[SevenNet-0+D3(BJ) (machine-learned potential)] HfTiB4 [I-4m2] (remark: without LO-TO splitting): top optical phonon = 912 cm-1